1. amorphous phase of In-Ga-Zn-O with 3:1:2 cation stoichiometry, O atom (bonded to 3 In and 1 Zn at 1.94 to 2.33 Å), defect-free quenched configuration #7: r2SCAN (remark: such values missed their lab check; a learned potential made the glass) ¹⁷O C_Q -3.39 MHz, EFG asymmetry parameter η 0.10
2. homogeneous gas reaction in which RhCl(PF₃) oxidatively adds CH₄ to afford RhH(CH₃)Cl(PF₃): ωB97X-D3(BJ) q_Hirshfeld(Rh) in the first reactant 0.35 e, bond distance d(C–H) (reactant 2, reacting bond) 1.10 Å, second-reactant Mayer bond order for the C–H bond that undergoes reaction 1.00, charge on the carbon centre in the second reactant by Hirshfeld partitioning -0.17 e
3. amorphous phase of In-Ga-Zn-O with 1:1:4 cation stoichiometry, O atom (bonded to 1 In, 1 Ga and 2 Zn; 2.94 Å from the defect) at interstitial H (charge -1; as H on metal; nearest metals In at 1.8 Å, Ga at 2.4 Å, Zn at 2.6 Å, Zn at 2.7 Å and Ga at 3.3 Å): LAK on r²SCAN geometries (remark: such values missed their lab check; a learned potential made the glass; usually not the lowest form at this charge; the sign means little, as η is near 1) ¹⁷O C_Q -2.71 MHz
4. bare Cu(111) versus methylated amorphous SiO₂ (a model of SiOCH), with 2.8 Si-CH₃ and 1.4 OH per nm², initial uptake of bis(cyclopentadienyl)cobalt with no inhibitor, precursor pressure of 10 Pa: transition-state theory on optB88-vdW//r²SCAN+rVV10 (no better than guessing on published processes) (remark: r2SCAN+rVV10 missed its lab check on sticking probabilities; first steps on ideal surfaces, not a film's selectivity; one patch of a glass that a learned potential made; the slab may have a lower form; this approach missed its lab check on selectivity; uptake on Cu(111) may be too high) orders of magnitude by which uptake on Cu(111) is faster than on SiOCH at 150 °C 6.9, orders of magnitude by which uptake on Cu(111) is faster than on SiOCH at 250 °C 4.5, orders of magnitude by which uptake on Cu(111) is faster than on SiOCH at 350 °C 3.0